DFT results

Task: estimate the MACE-MPA-0 (machine-learned potential) result for ZrTa2Ga4 (I4/mmm).
Answer: B$_0$ 143 GPa

Q: What does PBEsol give for rhombohedral SnPbBi$_2$O$_6$ (R$\bar{3}$, No. 148)?
A: The B$_0$ is 70 GPa.

Task: estimate the revPBE0 result for orthorhombic ZnMgSe$_2$ (Pna2$_1$, No. 33).
Answer: B$_0$ 53 GPa

Task: estimate the MACE-MPA-0 (machine-learned potential) result for tetragonal BSi$_2$P (I$\bar{4}$2d, No. 122).
Answer: B$_0$ 115 GPa

Q: What does PBEsol give for triclinic AlGaCdSTe$_3$ (P1, No. 1)?
A: The B$_0$ is 32 GPa.

Task: estimate the PET-OMAD-S (machine-learned potential) result for orthorhombic strontium tin oxide (Cmcm, No. 63).
Answer: B$_0$ 132 GPa

Task: estimate the SevenNet-l3i5 (machine-learned potential) result for rhombohedral SnRb$_2$TeO$_6$ (R3, No. 146).
Answer: B$_0$ 49 GPa

Q: What does PBEsol+D3(BJ) give for orthorhombic Na$_2$RbP (Pmmn, No. 59)?
A: The B$_0$ is 17 GPa.

Q: What does PET-OMat-S (machine-learned potential) give for trigonal Cd$_2$Hg$_2$S$_3$Se (P3m1, No. 156)?
A: The B$_0$ is 49 GPa.

Task: estimate the PET-MAD-S 1.6 (machine-learned potential) result for tetragonal ZnAgCuPt (P4mm, No. 99).
Answer: B$_0$ 127 GPa

Task: estimate the SG4 result for monoclinic AlInSc$_2$N$_4$ (P2/m, No. 10).
Answer: B$_0$ 213 GPa

Q: What does PBEsol give for orthorhombic V$_2$GaInAs$_4$ (Amm2, No. 38)?
A: The B$_0$ is 62 GPa.

Q: What does PBEsol give for triclinic Tl$_3$RbSi$_2$Se$_6$ (P1, No. 1)?
A: The B$_0$ is 16 GPa.

Task: estimate the PBEsol result for tetragonal SnCuNb$_2$ (P4/mmm, No. 123).
Answer: B$_0$ 166 GPa

Q: What does HSE06 give for tetragonal GaAlAgKS$_4$ (I$\bar{4}$, No. 82)?
A: The B$_0$ is 51 GPa.

Q: What does PET-MAD-S 1.6 (machine-learned potential) give for orthorhombic Ag$_2$SiSeTe$_2$ (Cmc2$_1$, No. 36)?
A: The B$_0$ is 39 GPa.

Q: What does PBEsol give for monoclinic Lu$_2$YK$_3$Te$_6$ (C2/m, No. 12)?
A: The B$_0$ is 31 GPa.

Task: estimate the PBEsol result for B4NP2As (Pm).
Answer: B$_0$ 184 GPa

Q: What does MACE-MPA-0 (machine-learned potential) give for orthorhombic Ni$_2$GeSi (Pmc2$_1$, No. 26)?
A: The B$_0$ is 148 GPa.

Task: estimate the MACE-MPA-0 (machine-learned potential) result for SnGe2SiSe8 (P-4).
Answer: B$_0$ 16 GPa

Task: estimate the PBEsol result for rhombohedral FeTlB$_2$O$_6$ (R$\bar{3}$, No. 148) (remark: not the ground state).
Answer: B$_0$ 155 GPa

Task: estimate the PET-OMAD-S (machine-learned potential) result for hexagonal MoW$_3$N$_4$ (P$\bar{6}$m2, No. 187).
Answer: B$_0$ 354 GPa

Q: What does PET-OMAD-S (machine-learned potential) give for tetragonal PtAgMg$_2$Sb$_2$ (P$\bar{4}$m2, No. 115)?
A: The B$_0$ is 72 GPa.

Q: What does PET-MAD-S 1.6 (machine-learned potential) give for K2MgI4 (I4/mmm)?
A: The B$_0$ is 14 GPa.

Q: What does PET-OMAD-S (machine-learned potential) give for monoclinic HgZn$_2$CdSe$_3$Te (Cm, No. 8)?
A: The B$_0$ is 52 GPa.

Q: What does PET-OMat-S (machine-learned potential) give for monoclinic BiIn$_2$LaTe$_3$S (Pm, No. 6)?
A: The B$_0$ is 19 GPa.

Task: estimate the PBEsol result for TiCu2Ag (P4mm).
Answer: B$_0$ 140 GPa

Task: estimate the PET-OMAD-S (machine-learned potential) result for rhombohedral V$_4$Si$_3$Ge (R3, No. 146).
Answer: B$_0$ 175 GPa

Q: What does PET-OMAD-S (machine-learned potential) give for K2Te5 (C2/m)?
A: The B$_0$ is 20 GPa.

Q: What does PBEsol give for orthorhombic Ni$_5$Mn (Cmmm, No. 65)?
A: The B$_0$ is 209 GPa.

Q: What does LDA+SOC give for tetragonal MgNa$_2$SiTe$_4$ (I$\bar{4}$2m, No. 121)?
A: The B$_0$ is 27 GPa.

Task: estimate the MACE-MPA-0 (machine-learned potential) result for trigonal InMoTaC (P$\bar{3}$m1, No. 164).
Answer: B$_0$ 174 GPa